formula, system, theory, remark, "interfacial Hf–N contact density (Hf in the film, N in the electrode) [per nm²]", d_min(Hf_film–N_electrode) [Å], average Hf(film)–N(electrode) bond length [Å], "interfacial Zr–Hf contact density (Zr in the film, Hf in the electrode) [per nm²]", d_min(Zr_film–Hf_electrode) [Å], average Zr(film)–Hf(electrode) bond length [Å]
a shorted capacitor of polar (Pca21) Hf0.5Zr0.5O2 (001) between HfN(001) electrodes, "8 cation planes thick, ordered alloy, rock-salt HfN strained to fit the film, abrupt single-domain model, polarization counted from cubic fluorite, at the interface that the polarization points toward", r²SCAN+rVV10, not checked against measurements; the film became distorted at an interface, 3.8, 2.39, 2.42, 15.1, 3.18, 3.52